Computed values

Crystal, Space group, Theory, ΔEf [eV atom⁻¹]
TiRhAl5, P4/mmm, r2SCAN, -0.61
YCu3S3, R-3, r2SCAN, -1.02
RbOs(PO4)2, C2/m, r2SCAN, -2.01
RbSr6InNb16O32, Pm, r2SCAN, -2.77